According to MS-PBEl, Sn replacing Ga (Sn_{Ga}) (next to 3 As and 1 P) in ordered GaP0.125As0.875 (I-42m) (1 in every 16 substituted) (remark: doubtful: it includes the strain energy of another functional's geometry) has a substitution energy of 1.41 eV. According to DFT (r2SCAN), Cu substituting for Ni (next to 12 Al) in Ni3Al8 (C2/m) (1 in 9) has a substitution energy of 0.82 eV.